Calculated properties

| Formula | Symmetry | System | Theory | Substitution energy [eV] |
|---|---|---|---|---|
| Mn2CoGe | F-43m, No. 216 | substitutional magnesium on the germanium site (Mg_Ge), 1 in every 8 substituted | r2SCAN meta-GGA | 0.31 |